dehydrated amorphous SiO2 with strained, exposed Si sites and 1.4 free OH/nm², surface Si atom (bonded to 4 O, and to O of the adsorbate; 1.5 Å below the adsorbate-free surface's top heavy atom) beside intact adsorbed HCOOH, coverage 0.69 × 10¹⁴ cm⁻² | PBEsol ΔSCF on r2SCAN+rVV10 geometries (remark: its lab check passed, but had no case like this; one small patch, and a learned potential made the glass; the surface is metastable, as it has a lower form; at best metastable, as a reacted form is lower) | core-level Si 2p3/2 binding energy (from the vacuum level of the adsorbate-free surface, calibrated to one measured line) 109.38 eV | core-level Si 2p3/2 binding-energy shift (relative to the substrate's own line) 0.81 eV
hydrogen-passivated Si(100)-2×1 surface with a single H on every dimer atom, surface Si atom (bonded to 3 Si, and to Si of the adsorbate; level with the adsorbate-free surface's top heavy atom) beside the adsorbed product of the step Si-H* + SiHCl3 → Si-SiHCl2* + HCl, coverage 0.85 × 10¹⁴ cm⁻² | PBEsol ΔSCF on r2SCAN+rVV10 geometries (remark: its lab check passed, but had no case like this; the product may have lower forms) | core-level Si 2p3/2 binding energy (from the vacuum level of the adsorbate-free surface, calibrated to one measured line) 104.15 eV | core-level Si 2p3/2 binding-energy shift (relative to the substrate's own line) 0.16 eV